When Al2NiV (P4/mmm, #123) is calculated with DFT (r2SCAN), the ρλ along the worst axis is 18.1 ×10⁻¹⁶ Ω m².